Simulation summary

1. Cd₆Se₃TeS₂ (space group P2): r2SCAN meta-GGA crystal density 6.015 g/cm³, average nearest-neighbor distance ⟨dNN⟩ 2.630 Å, lattice parameter a 7.386 Å, b-axis lattice constant 4.177 Å, c 9.871 Å, angle between the a and c axes of the conventional cell 90.15 °